Simulation summary

cubic Rb2O (100) with a tetragonal Ti5Si4 (001) overlayer; r2SCAN+rVV10 (remark: this method failed a lab check: work of separation); interfacial work of separation 1.81 J/m²
R-3m PdCoO2(0001) on Pnma Ru2Si(010), fit 2; r2SCAN+rVV10; interfacial work of separation 4.94 J/m²; shortest nearest-neighbour distance across the interface 2.30 angstrom; contact potential difference Φ(PdCoO2) − Φ(Ru2Si) -0.460 eV
tetragonal Zn3P2 (001) with a cubic CaS (100) overlayer; r2SCAN+rVV10; interfacial work of separation 0.695 J/m²; shortest nearest-neighbour distance across the interface 2.38 angstrom; interface dipole potential step ΔV -0.711 eV
cubic Rb2PtCl6 (100) with a cubic NaF (100) overlayer; r2SCAN+rVV10; interfacial work of separation 0.179 J/m²; shortest nearest-neighbour distance across the interface 2.76 angstrom; interface dipole potential step ΔV -0.280 eV